amorphous Hf53Si47 oxide by r2SCAN with HSE06's shift (remark: a learned potential made the glass) → calculated E_Tauc 5.79 eV, refractive index at a wavelength of 633 nm 1.804